Computed values

Calculations on CsTcO4 (Pnma) with r²SCAN yield an atomic volume of 20.3 Å³ per atom.
Calculations on Fr2KMoCl6 (Fm-3m) with r²SCAN+U+rVV10 yield an atomic volume of 31.5 Å³ per atom.
Calculations on Y5Rh6In (Immm, no. 71) with r²SCAN yield an atomic volume of 19.3 Å³ per atom.
With r²SCAN, we obtain for Zr3Ru (P4/mmm, no. 123) an atomic volume of 20.1 Å³ per atom.
Calculations on In8Ga2Sn (C2/m, no. 12) with r²SCAN yield an atomic volume of 25.4 Å³ per atom.
With r²SCAN, we obtain for EuZn2Sn2 (P4/nmm) an atomic volume of 23.7 Å³ per atom.
Calculations on Li2CePuF8 (I-4, no. 82) with r²SCAN+U yield an atomic volume of 13.3 Å³ per atom.
Calculations on C19H30I2N5Rh (P1, no. 1) with r²SCAN+rVV10 yield an atomic volume of 9.8 Å³ per atom.
Calculations on Rb2SiCl5F (I4mm, no. 107) with r²SCAN+rVV10 yield an atomic volume of 24.9 Å³ per atom.
With r²SCAN+rVV10, we obtain for Cs2PdCl6 (Fm-3m) an atomic volume of 28.8 Å³ per atom.
Calculations on BaCe2CoN4 (Cmcm) with r²SCAN yield an atomic volume of 16.0 Å³ per atom.
Calculations on FeNi4Pd (C2/m, no. 12) with r²SCAN yield an atomic volume of 11.6 Å³ per atom.
With r²SCAN+rVV10, we obtain for La3GaTe2 (Fddd, no. 70) an atomic volume of 33.2 Å³ per atom.
With r²SCAN, we obtain for LaTaN2S (P4mm, no. 99) an atomic volume of 18.0 Å³ per atom.
With r²SCAN+rVV10, we obtain for CdB3O3(OH)5·H2O (P-1, no. 2) an atomic volume of 8.2 Å³ per atom.
Calculations on TlBiCdSe3 (P2_1/m, no. 11) with r²SCAN+rVV10 yield an atomic volume of 29.7 Å³ per atom.